Crystal; Theory; Remark; log10 kf(200 °C) in s⁻¹; log10 kf(300 °C) in s⁻¹; log10 kf(400 °C) in s⁻¹; log10 of the probability of reaction per surface impingement from the gas at 300 °C
reaction Ru(C2H5)Cp(CO)2* → Ru(C2H4)Cp(CO)2* + H* on Ru(10-11); harmonic transition-state theory on optB88-vdW//rev-vdW-DF2; the same calculation in rev-vdW-DF2 missed its lab check on barriers; 7.3; 8.2; 8.9; 0.0